When Fe migration by the vacancy mechanism in Ta2N in P-31m (on Ta's site, paired with a vacancy of Ta) is calculated with r²SCAN, the Bader charge of Fe (at the transition state) is 0.32 e, the magnetic moment of Fe (at the transition state) is 2.57 μB, the relaxation volume (at the transition state) is -5.9 Å³, the shortest Fe-N distance (at the transition state) is 2.09 Å and the shortest Fe-Ta distance (at the transition state) is 2.53 Å.
We ran RPBE//rev-vdW-DF2 on the reaction ScCp3* → ScCp2* + (Cp)* on Al/Sc-terminated Al3Sc(111) precovered with 2.5 CH3CH(CH2)CH3 per nm² (cell cross-section 2.03 nm^2) (remark: the barrier may be too high, as the path starts above the reactants' lowest state; any barrier to entering the layer is left out; only an estimate, as no saddle converged) and found that its energy of the transition state relative to the gas-phase reactant is 1.60 eV.
When Ga on Al's site next to S on N's site in wurtzite AlN in P63mc (charge -1, atom: Al with 3 N at 1.85 to 1.86 Å and 1 S at 2.21 Å, 2.2 Å from the defect) is calculated with HSE06 ΔSCF on r²SCAN geometries (remark: such values missed their lab check, which had only other elements), the core-level Al 2p binding-energy shift (relative to the perfect crystal) is -0.15 eV.
We ran r²SCAN with semicore states on the 24 Ga atoms in indium gallium oxide (amorphous, 2 In per 1 Ga) (non-defective cell, melt-quench realization 5) (remark: such values missed their lab check; a learned potential made the glass) and found that its mean size of the quadrupole coupling C_Q of ⁷¹Ga (over all) is 19.6 MHz, its mean size of the quadrupole coupling C_Q of ⁷¹Ga (over the 10 bonded to 4 O) is 22.0 MHz and its mean size of the quadrupole coupling C_Q of ⁷¹Ga (over the 13 bonded to 5 O) is 18.4 MHz.
When Mg on Hf's site next to Si on Hf's site in HfO2 in Pca21 (charge -3, C1 symmetry, local vibrational mode: the highest of 2, mainly a stretch of O-Si) is calculated with r²SCAN (remark: its lab check passed, but had no case like this), the isotope shift of the harmonic wavenumber (³⁰Si in place of ²⁸Si at the defect's Si) is -5.2 cm-1 and the isotope shift of the harmonic wavenumber (¹⁸O in place of ¹⁶O at an O 1.67 Å from the defect's Si) is -28.4 cm-1.
We ran harmonic transition-state theory on RPBE//rev-vdW-DF2 on the CH3CH2OH* → CH3CH2O* + H* step on ruthenium(0001) carrying 3.1 preadsorbed N,N'-dimethylacetamidinate (Me-amd) ligands per nm² (1.59 nm² cell, Me-amd: N,N'-dimethylacetamidinate) and found that its log10 of the backward rate constant in s⁻¹ (300 °C, per site at unit coverages) is 5.0.
We ran r²SCAN+rVV10 on the reaction O-H* + AlMe3 → O-AlMe2* + CH4 (first ligand exchange) on mixed OH- and H-terminated Ge(100)-(2×1), one of each on every dimer, OH all on one side of the dimer row (periodic surface cell, 1.28 nm²) (remark: not checked against measurements) and found that its adsorption energy before reaction (negative if bound) is -1.51 eV, its reaction energy (from the separated reactants to the separated products) is -2.51 eV, its reaction energy (from the separated reactants to the separated products, at the best site found) is -2.60 eV, its reaction energy (from the separated reactants to the adsorbed products, before desorption) is -2.71 eV and its desorption energy of the gaseous product is 0.19 eV.
When the band of the bend of OH bonded to Si (mixed with the Si-O stretch of OH bonded to Si; motion of the slab's own bonds; 3 modes per cell) at the reacting site after the step O-SiMe3* + AlMe3 → O-AlMe2* + SiMe4 (earlier: SiMe3(NMe2) binds at O-H and loses NMe2 as HNMe2) on α-cristobalite SiO2(101) with 4.9 single silanols per nm² (1.6 nm² cell) is calculated with rev-vdW-DF2 (remark: such values missed their lab check in r2SCAN+rVV10; the product may have lower forms), the harmonic wavenumber (intensity-weighted mean) is 871 cm-1.
We ran r²SCAN on V substituting for Si at the vacancy-type Frank partial dislocation in cubic silicon in Fd-3m (Burgers vector 1/3⟨111⟩, line along ⟨110⟩, fault plane (111), core structure: 5/7 ring, with every atom fourfold, one defect per 15.4 Å of line) (remark: this method missed its lab check) and found that its binding energy to the dislocation (positive if they attract, Fermi level at mid-gap, charge 0 at the core and -1 in the bulk) is 1.87 eV, its binding energy to the dislocation (positive if they attract, charge 0) is 2.16 eV and its binding energy to the dislocation (positive if they attract, charge -1) is 1.67 eV.
When the reaction O-GaCl2* + H2O → O-GaCl(OH)* + HCl (co-reactant's ligand exchange; following O-H* + GaCl3 → O-GaCl2* + HCl; the grafted Ga is bonded to one O and one OH of the surface) on hexagonal wurtzite ZnO(0001) surface hydroxylated with 5.6 bridge-bonded OH per nm² (periodic surface cell, 1.08 nm²) is calculated with r²SCAN+rVV10 (remark: the polar slab has an unscreened field; the reference surface relaxed to a lower form; the saddle covers only part of the step), the lower bound on the transition state's imaginary frequency is 210 cm-1.
We ran r²SCAN on HSE06 geometries on the complex formed by a Sn-on-In substitution and a Mg-on-In substitution in bixbyite indium oxide in Ia-3 (charge +1, spin 1/2, on the In site with 6 O at a mean 2.18 Å and the In site with 6 O at a mean 2.19 Å, about C1 symmetry, nucleus: In with 6 O at 2.13 to 2.27 Å, 4.64 Å from the atom with the most spin) (remark: the isotropic part lacks core polarization) and found that its isotropic ¹¹⁵In hyperfine coupling a is -93.9 MHz and its axial ¹¹⁵In hyperfine coupling b (A∥ = a + 2b) is 4.33 MHz.
We ran optB88-vdW//rev-vdW-DF2 on the reaction CO* → C* + O* on Ni/Si-terminated NiSi(111) precovered with 8.6 CO per nm² (1.16 nm² cell) (remark: the same calculation in rev-vdW-DF2 missed its lab check on clean surfaces' barriers; the layer rearranges into a higher form than its reference, and a lower one may exist; the barrier may be far too high, as the path may not begin at the reactant's lowest pose; the surface itself rearranges) and found that its activation barrier from the adsorbed reactant is 1.39 eV.
We ran PBE0-D3(BJ)/SMD//B3LYP-D4 on the aqueous cleavage of the Si-H bond of Si(SiH3)2(OH)-H (a cluster model of silicon) by HF2⁻ with NH4⁺ (3 further explicit waters, etchant at 1 mol/L, its parts already together, associative path) (remark: this method missed its lab check) and found that its Gibbs energy of the reactant complex relative to the separated reactants (25 °C) is 20.8 kJ/mol, its Gibbs energy of the first transition state relative to the separated reactants (Si-F forms and 2 H transfers, 25 °C) is 60.9 kJ/mol, its Gibbs energy of the intermediate relative to the separated reactants (adduct, 25 °C) is 40.5 kJ/mol, its Gibbs energy of the second transition state relative to the separated reactants (Si-H breaks and H transfer, 25 °C) is 61.4 kJ/mol and its Gibbs energy of the product complex relative to the separated reactants (25 °C) is -53.4 kJ/mol.
When an O interstitial defect in hexagonal vanadium disilicide in P6_222 (energetically preferred site, O with 2 Si and 2 V neighbors) is calculated with r²SCAN (remark: rough, from a coarse k-mesh), the relaxation volume is 11.4 Å³.
When outward diffusion of H on Si-terminated TiSi2 (C49) (021) (axes a < c < b, the most weakly bound atom of an adsorbed layer of 9.8 H atoms/nm² (8 per cell), with the others left on the surface, from its most stable site 2.37 to 4.73 Å deep to that up to 2.37 Å deep, no tunneling) is calculated with BEEF-vdW + harmonic transition-state theory on rescaled rev-vdW-DF2 geometries and vibrations (remark: not checked against measurements; the real surface would probably be partly covered by its own adatoms; metastable, as a structure with another adatom moved lies lower; a lower minimum on the inner side makes the barrier from there higher; the saddle leads to a state with another adatom moved), the log10 of the rate constant in s⁻¹ (200 °C) is 13.0, the log10 of the rate constant in s⁻¹ (300 °C) is 13.1 and the log10 of the rate constant in s⁻¹ (400 °C) is 13.1.
We ran HSE on interstitial Fe in wurtzite GaN in P63mc (net spin 5 μB at charge +3 and 4 μB at charge +2) (remark: such barriers missed their lab check, and real ones can be far lower) and found that its classical capture barrier from the configuration-coordinate curves (hole capture at charge +2) is 0.06 eV and its Marcus capture barrier (hole capture at charge +2) is 0.06 eV.
We ran r²SCAN + Kubo-Greenwood on PBEsol geometries on a random distribution of Cu on the W sublattice of cubic tungsten in Im-3m (mean over directions with stationary atoms, 3.0 defects for every 100 sites of the host lattice) (remark: spin-orbit coupling, which is left out, would probably raise it) and found that its residual resistivity is 23.5 μΩ cm and its residual resistivity per defect concentration is 7.8 μΩ cm per % of sites.
We ran ωB97M-V/SMD//B3LYP-D4 on the rupture of the Si–Si bond in Si(SiH3)3-SiH3 (a cluster representing silicon) on acid hydrolysis with H3O⁺ in aqueous medium (3 more waters included explicitly, 1 mol dm⁻³ etchant, proceeds dissociatively) (remark: this method missed its lab check; probably too high, as the hydronium must stay beside the bond) and found that its Gibbs energy barrier at 25 °C (largest rise from the reactants or any minimum reached first) is 212.4 kJ/mol, its log10 of the Eyring rate per bond in s⁻¹ (25 °C, 1 mol/L of etchant) is -24.4 and its log10 of the second-order Eyring rate constant per bond in L mol⁻¹ s⁻¹ (25 °C, dilute limit) is -24.4.
We ran GGA-PBEsol on rock salt-type Al0.67Sc0.33N:Zn,Hf (8.33% Zn, 8.33% Hf, relative to all cations) (zero external stress, random alloy modelled by one Al24Sc16Hf4Zn4N48 SQS) (remark: not checked against measurements) and found that its lattice constant a is 4.280 Å.
We ran HSE on O vacancy with added H near the amorphous ZrO2/amorphous SiO2 interface (1.2 Å deep in a-ZrO2, measured from interface 1) (remark: one site in one model; the defect moves or rebonds away from this site; a lower structure may be missing; the passivant doesn't stay bonded at the defect; includes a wider rearrangement of the stack; an unsure charge correction; its depth differs with its charge; not checked against measurements) and found that its binding energy (positive if bound) relative to a free H atom (Fermi level at the VBM of amorphous ZrO2) is 5.91 eV and its binding energy (positive if bound) relative to a free H atom (Fermi level at mid-gap of amorphous ZrO2) is 3.38 eV.
When interstitial H near the interface of orthorhombic HfO2(100) on amorphous SiO2 (4.0 Å into the orthorhombic HfO2 from interface 2, bonded to 1 O at charge +1, bonded to 3 Hf at charge -2, Fermi level at the VBM of orthorhombic HfO2, against H2 molecules) is calculated with HISS (remark: one site in one model; not checked against measurements), the formation energy (charge +1) is -3.35 eV and the formation energy (charge -1) is 5.52 eV.
When the aqueous cleavage of the Si-O bond of SiF3-OSi(OH)F2 (a cluster model of SiO2) by water (helped by H3PO4) (3 further explicit waters, etchant at 1 mol/L, associative path) is calculated with ωB97M-V/C-PCM//B3LYP-D4 (remark: this method missed its lab check; no saddle was found, so a constrained structure stands in for it), the Gibbs energy of the first transition state relative to the separated reactants (Si-O forms, 25 °C) is 19.5 kJ/mol.
When Ag diffusing interstitially in fluorite calcium fluoride (path: the lowest for long-range travel, charge 0) is calculated with r²SCAN (remark: the supercell may bias an open shell's anisotropy; not checked against measurements), the lowest principal value of the saddle's elastic dipole less the ground state's orientation average (positive if it expands the crystal) is -3.3 eV, the middle principal value of the saddle's elastic dipole less the ground state's orientation average (positive if it expands the crystal) is 0.3 eV and the highest principal value of the saddle's elastic dipole less the ground state's orientation average (positive if it expands the crystal) is 2.8 eV.
When the reaction Pt(CH3)3(Cp)* + O* → Pt(CH3)3* + cyclo[CH(O)CHCHCHCH]* on Pt(111) is calculated with RPBE//rev-vdW-DF2 (remark: only an estimate, as no saddle converged), the activation barrier from the separately adsorbed reactants is 0.59 eV.